[HSE06 on r2SCAN+rVV10 geometries] antipolar Pbca phase of HfO2 with Ba and Nb substituted on 6.25% and 12.5% of the cation sites, respectively, stress-free, Hf26Nb4Ba2O64 SQS supercell, one configuration (remark: not checked against measurements): highest filled level relative to the polar Pca21 phase's (aligned at the anions) = 0.01 eV, lowest empty level relative to the polar Pca21 phase's (aligned at the anions) = -0.07 eV
[DD-PBE0 + transition-state theory with r2SCAN prefactors] interstitial hydrogen in amorphous In2O3, realization no. 7 of the 180-atom cell (remark: a learned potential made the glass; the activation energy is too high, to judge by measurements): log10 of the defect's diffusivity in cm²/s (charge +1, at 100 °C) = -17.1, log10 of the defect's diffusivity in cm²/s (charge +1, at 200 °C) = -14.0, log10 of the defect's diffusivity in cm²/s (charge +1, at 300 °C) = -11.9, log10 of the defect's diffusivity in cm²/s (charge +1, at 400 °C) = -10.5
[r2SCAN on HSE06 geometries] 3C-SiC [F-43m], Fe on Si's site, 3C polytype, charge 0, spin 2, about C3v symmetry, nucleus: C with 3 Si at 1.86 to 1.89 Å and 1 Fe at 1.97 Å, 1.97 Å from the atom with the most spin, mean of 3 alike (remark: may be spin-contaminated): net spin on the atom (in its Voronoi cell) = 0.138 electrons
[PBEsol on r2SCAN geometries] niobium diboride (NbB2) [P6/mmm, #191], diffusion of interstitial Ti (remark: not checked against measurements): migration barrier (within the (001) plane) = 0.99 eV, migration barrier (in all three dimensions) = 1.41 eV, solution energy at the highest saddle (against bulk Ti) = 10.41 eV, energy of the true interstitial above the lowest form, where it takes a host atom's site = 0.42 eV, migration barrier as a true interstitial, never resting on a host atom's site = 0.63 eV
[LAK on r2SCAN geometries] amorphous Ga-Zn oxide (Ga:Zn = 1:2), O atom (bonded to 2 Ga and 1 Zn; 3.43 Å from the defect) at interstitial H (charge -1; as a hydroxyl; nearest metals Zn at 2.4 Å, Zn at 2.6 Å, Zn at 2.6 Å, Zn at 2.6 Å and Zn at 2.7 Å) (remark: such values missed their lab check; a learned potential made the glass; metals trap two of the electrons, and in HSE06 such forms are almost never as stable as charge +1; includes a lasting rearrangement of the glass): quadrupole coupling C_Q of ¹⁷O = 4.38 MHz
[r²SCAN] β-gallium oxide [C2/m, #12], complex of a N atom occupying an O lattice site and the Ga vacancy, Ga site: 4-fold O coordination, mean distance 1.84 Å, O site: 3-fold Ga coordination, mean distance 1.87 Å, net moment 1 μB (q = -1) and 0 μB (q = -2), metastable geometry for q = -1 (remark: one charge is never the lowest (negative U); such values missed their lab check): effective phonon energy (charge -1, along the -1/-2 configuration coordinate) = 29 meV, relaxation energy (charge -2, from the geometry of charge -1) = 1.65 eV, Huang Rhys factor (charge -2, from the geometry of charge -1) = 43, effective phonon energy (charge -2, along the -1/-2 configuration coordinate) = 35 meV
[r²SCAN] amorphous In-Ga-Zn oxide (In:Ga:Zn = 2:1:3), O atom (bonded to 1 In and 2 Zn at 1.90 to 2.12 Å), defect-free, quenched sample 6 (remark: such values missed their lab check; a learned potential made the glass): quadrupole coupling C_Q of ¹⁷O = 3.79 MHz, field-gradient asymmetry η = 0.35
[r2SCAN+rVV10] Cu_4 cluster on the clean InP(110) surface, lowest-energy geometry found, no chemical reaction with the support (remark: this method missed its lab check; an atom lies within the surface; includes a change of depth between the clusters; rests on an intact structure that is metastable against reacting with the surface): energy to split into adsorbed clusters of 2 and 2 atoms = 0.35 eV
[LAK on r2SCAN geometries] amorphous indium gallium zinc oxide with an atomic ratio of In:Ga:Zn = 4:2:3, Ga atom (bonded to 4 O; 3.30 Å from the defect) at an O vacancy holding one H (charge -1; as H on metal; the missing O was bonded to 2 In and 2 Zn; nearest metals In at 1.7 Å, In at 2.1 Å, Zn at 2.3 Å, Zn at 2.3 Å and In at 3.2 Å) (remark: such values missed their lab check; a learned potential made the glass; metals trap two of the electrons, and in HSE06 such forms are almost never as stable as charge +1): quadrupole coupling C_Q of ⁷¹Ga = 19.0 MHz
[TASK on r2SCAN geometries] F-43m ZnTe with [Br_Te] = 1.1×10²¹ cm⁻³ (6.25% of Te sites), ordered neutral dopants, r2SCAN+rVV10 lattice parameters of the pristine host, spin-orbit coupling neglected (remark: the same calculation in HSE06 missed its lab check): theoretical change in the band gap (undoped host with as many electrons in jellium) = -0.040 eV
[r2SCAN ΔSCF on r2SCAN+rVV10 geometries] bare GaAs (110) substrate, surface As atom (bonded to 3 Ga, and to Mo of the adsorbate; 0.2 Å below the adsorbate-free surface's top heavy atom) beside intact adsorbed MoF6, adsorbed at an areal density of 0.74/nm² (remark: its lab check passed, but had no case like this): core-level As 3d5/2 binding-energy shift (relative to the substrate's own line) = 0.23 eV, initial-state part of the As 3d5/2 shift (relative to the substrate's own line) = 0.33 eV, final-state (screening) part of the As 3d5/2 shift (relative to the substrate's own line) = -0.10 eV
[r²SCAN] ruthenium dioxide (RuO2) [P42/mnm, #136], interstitial C, another low-energy site, C next to 3 O, host Ru displaced off lattice sites, 1.12 Å from the nearest ideal Ru site (remark: run without spin, though r2SCAN would give the crystal moments): vibrational energy ħω of C in the fixed host (lowest of three modes) = 85 meV, vibrational energy ħω of C in the fixed host (middle of three modes) = 145 meV, vibrational energy ħω of C in the fixed host (highest of three modes) = 147 meV
[a mean-field microkinetic model on RPBE//rev-vdW-DF2 (worse than guessing on published processes)] plasma-free ALD of TiSi2 on Si/Ti-terminated C54-phase TiSi2(131), with axes a < b < c, using Ti(CH3CH(CH3)O)4 followed by SiH2I2, doses: 10 Pa for 2 s then 100 Pa for 10 s, with 5 s purges (remark: this model missed its lab check; growth from the precursor alone may be false; the model has no sink for the precursor's carbon, so any that stays limits growth; saturation is unsure, as dense layers rebuild the surface; no growth of TiSi2, with solid SiO2 favoured; that may be false, as this functional puts deposition too far uphill; the precursor alone deposits more if its residues can form a compound; not yet steady; a gap in growth may be false, as a full layer can jam in the model): net Si growth per cycle (300 °C) = 0.0086 atoms/nm², net Ti growth per cycle (300 °C) = 0.00 atoms/nm²
[RPBE//rev-vdW-DF2] reaction SiH3N(CH3)2* → SiH2N(CH3)2* + H* on Ni/Si-terminated NiSi(111) with 1.9 dmap (1-dimethylamino-2-propoxide) per nm² preadsorbed, 1.54 nm² cell, dmap: 1-dimethylamino-2-propoxide (remark: the layer has a lower arrangement that the search missed; any barrier to entering the layer is left out): energy of the transition state relative to the gas-phase reactant = 0.18 eV
[HSE] ordered Hf0.5Zr0.5O2 [Pc, #7], complex of a W atom occupying a Hf lattice site and interstitial H, total spin moment of 1 μB in the 0 charge state and 2 μB in the -1 charge state, with a metastable structure in the 0 charge state (remark: such energies were too low in their lab check): vertical emission energy if radiative (electron capture at charge 0) = 0.58 eV, vertical photoionization energy (electron release from charge -1) = 2.77 eV
[a collision-limit estimate on PBE0-D3(BJ)] gas-phase reaction CuCp(CNMe) → CuCp + CNMe, CNMe: methyl isocyanide (remark: not checked against measurements): log10 of an upper bound on the high-pressure rate constant in s⁻¹ (200 °C) = -6.8, log10 of an upper bound on the high-pressure rate constant in s⁻¹ (300 °C) = -2.5, log10 of an upper bound on the high-pressure rate constant in s⁻¹ (400 °C) = 0.5
[PBEsol on r2SCAN geometries] P on Ti's site in amorphous TiB2, mean over sites (remark: not checked against measurements; a learned potential made the glass; some hops end in hardly any well; some hops differ from the host atom's; only 2 sites gave a value; sites were chosen for an easy hop of the host's atom): activation energy of the vacancy hop relative to Ti's own (barrier difference less binding) = -1.27 eV
[r²SCAN] amorphous oxide of In and Zn in the atomic ratio 1:3, Zn atom (bonded to 4 O at 1.94 to 2.19 Å), pristine, quenched model 5 (remark: such values missed their lab check; a learned potential made the glass): quadrupole coupling C_Q of ⁶⁷Zn = 36.0 MHz, field-gradient asymmetry η = 0.57
[r2SCAN-D4/SMD//B3LYP-D4] wet-etch step in which aqueous HF cleaves the Si-Si bond of the SiF3-Si(SiH3)(GeH3)2 cluster representing SiGe, 3 extra explicit H2O, [etchant] = 1 M, associative pathway (remark: this method missed its lab check; B3LYP-D4 and ωB97M-V disagree, so the saddle may be misplaced; a lower path may exist): Gibbs energy barrier at 25 °C (largest rise from the reactants or any minimum reached first) = 77.1 kJ/mol, log10 of the Eyring rate per bond in s⁻¹ (25 °C, 1 mol/L of etchant) = -0.7
[r2SCAN+rVV10//rev-vdW-DF2] N2H4* → NH2NH* + H* step on the (211) facet of Ir precovered with 1.6 hfac per nm², 1.82 nm² cell, hfac: hexafluoroacetylacetonate (remark: the same calculation in rev-vdW-DF2 missed its lab check on clean surfaces' barriers; any barrier to entering the layer is left out): energy of the transition state relative to the gas-phase reactant = -1.95 eV
[r²SCAN] amorphous oxide of Ga and Zn in the atomic ratio 1:1, O atom (bonded to 2 Ga and 1 Zn at 1.81 to 1.97 Å), pristine, quenched model 3 (remark: such values missed their lab check; a learned potential made the glass): quadrupole coupling C_Q of ¹⁷O = 5.43 MHz, field-gradient asymmetry η = 0.77
[HSE06-D3(BJ)//r2SCAN+rVV10] otherwise H-passivated Ge(001)-2×1 surface, reaction F* + H* → HF(g) (recombinative desorption) at facing atoms of two dimer rows (Ge-F and Sn-H), surface supercell of 2.56 nm² (remark: not checked against measurements; a state with two lone dangling bonds may have a lower, spin-polarized form): reaction energy (to the separated products) = 1.64 eV, reaction energy (to the adsorbed products, before desorption) = 1.31 eV, desorption energy of the gaseous product = 0.33 eV
[HSE06 on r2SCAN+rVV10 geometries] zinc and silicon co-doped AlN, hexagonal BN-like polymorph with planarity enforced, 16.7% and 16.7% of cation sites respectively, epitaxial constraint: wurtzite-phase (0001), biaxial strain +1%, single quasirandom configuration, Al32Zn8Si8N48 (remark: not checked against measurements): energy relative to the wurtzite film = 446.6 meV per formula unit
[r²SCAN] amorphous indium gallium zinc oxide with an atomic ratio of In:Ga:Zn = 5:1:6, O atom (bonded to 1 Ga and 2 Zn; 3.59 Å from the defect) at an O vacancy (charge +2; the missing O was bonded to 4 Zn; nearest metals Zn at 2.5 Å, Zn at 2.6 Å, Zn at 2.6 Å, Zn at 2.9 Å and Zn at 3.0 Å) (remark: such values missed their lab check; a learned potential made the glass): quadrupole coupling C_Q of ¹⁷O = 5.91 MHz, field-gradient asymmetry η = 0.04